According to DFT (r2SCAN), CuBO2 (I-42d, tetragonal) has a 1D u_rms(Cu) at 0 K of 0.049 angstrom, a 1D u_rms(B) at 0 K of 0.050 angstrom and a 1D u_rms(O) at 0 K of 0.050 angstrom. At the DFT (r2SCAN) level, Y2ScAlO6 (P21/c) shows a 1D u_rms(Y) at 0 K of 0.035 angstrom, a 1D u_rms(Sc) at 0 K of 0.038 angstrom, a 1D u_rms(Al) at 0 K of 0.042 angstrom and a 1D u_rms(O) at 0 K of 0.053 angstrom. According to DFT (r2SCAN), inverse perovskite Sc3AlC has a 1D u_rms(Sc) at 0 K of 0.045 angstrom, a 1D u_rms(Al) at 0 K of 0.055 angstrom and a 1D u_rms(C) at 0 K of 0.055 angstrom. At the DFT (r2SCAN) level, CuSbO3F (P-1, triclinic) shows a 1D u_rms(Cu) at 0 K of 0.042 angstrom, a 1D u_rms(Sb) at 0 K of 0.031 angstrom, a 1D u_rms(O) at 0 K of 0.057 angstrom and a 1D u_rms(F) at 0 K of 0.061 angstrom. At the DFT (r2SCAN) level, NaCu3F7 (C2/c, monoclinic) shows a 1D u_rms(Na) at 0 K of 0.074 angstrom, a 1D u_rms(Cu) at 0 K of 0.044 angstrom and a 1D u_rms(F) at 0 K of 0.067 angstrom. At the DFT (r2SCAN) level, BaRu(AsO4)2 (P-3, trigonal) shows a 1D u_rms(Ba) at 0 K of 0.043 angstrom, a 1D u_rms(Ru) at 0 K of 0.032 angstrom, a 1D u_rms(As) at 0 K of 0.037 angstrom and a 1D u_rms(O) at 0 K of 0.064 angstrom. At the DFT (r2SCAN) level, double perovskite Sr2HoRuO6 shows a 1D u_rms(Sr) at 0 K of 0.042 angstrom, a 1D u_rms(Ho) at 0 K of 0.029 angstrom, a 1D u_rms(Ru) at 0 K of 0.029 angstrom and a 1D u_rms(O) at 0 K of 0.059 angstrom. At the r2SCAN+rVV10 level, Cs2GeSe4 (C2/m, monoclinic) shows a 1D u_rms(Cs) at 0 K of 0.051 angstrom, a 1D u_rms(Ge) at 0 K of 0.046 angstrom and a 1D u_rms(Se) at 0 K of 0.052 angstrom. According to DFT (r2SCAN), Ge3O4 (P4_2/mbc, tetragonal) has a 1D u_rms(Ge) at 0 K of 0.039 angstrom and a 1D u_rms(O) at 0 K of 0.055 angstrom. At the r2SCAN+rVV10 level, BaSrMnS3 (Pnma, orthorhombic) shows a 1D u_rms(Ba) at 0 K of 0.039 angstrom, a 1D u_rms(Sr) at 0 K of 0.044 angstrom, a 1D u_rms(Mn) at 0 K of 0.047 angstrom and a 1D u_rms(S) at 0 K of 0.054 angstrom. According to DFT (r2SCAN), CoNb3S6 (P6_322, hexagonal) has a 1D u_rms(Co) at 0 K of 0.044 angstrom, a 1D u_rms(Nb) at 0 K of 0.033 angstrom and a 1D u_rms(S) at 0 K of 0.045 angstrom. At the DFT (r2SCAN) level, Cs2IrTe3O12 (C2/m, monoclinic) shows a 1D u_rms(Cs) at 0 K of 0.045 angstrom, a 1D u_rms(Ir) at 0 K of 0.025 angstrom, a 1D u_rms(Te) at 0 K of 0.027 angstrom and a 1D u_rms(O) at 0 K of 0.058 angstrom. According to DFT (r2SCAN), Cs2U2O7 (C2/m, monoclinic) has a 1D u_rms(Cs) at 0 K of 0.049 angstrom, a 1D u_rms(U) at 0 K of 0.029 angstrom and a 1D u_rms(O) at 0 K of 0.068 angstrom. According to DFT (r2SCAN), BaPt (P6_3/mmc, hexagonal) has a 1D u_rms(Ba) at 0 K of 0.042 angstrom and a 1D u_rms(Pt) at 0 K of 0.037 angstrom. At the DFT (r2SCAN) level, CsCl-type FeRh shows a 1D u_rms(Fe) at 0 K of 0.040 angstrom and a 1D u_rms(Rh) at 0 K of 0.034 angstrom. According to DFT (r2SCAN), LaCuIn (P-62m) has a 1D u_rms(La) at 0 K of 0.039 angstrom, a 1D u_rms(Cu) at 0 K of 0.051 angstrom and a 1D u_rms(In) at 0 K of 0.040 angstrom.